{"formula": "Nb₃W₃Co₆Ni", "sg": "Cm, monoclinic", "xc": "GGA-PBEsol", "ΔH_f [eV per atom]": -0.17}